DFT (PBEsol) run on trigonal BaNbSbO6 (P312) finished: hole mass (harmonic mean over directions) = 1.897 m_e, highest zone-centre vibration of the computed cell = 698.0 cm⁻¹
WC run on tetragonal MnPdNiAl (P4mm) finished: net magnetic moment = 1.1 μB per atom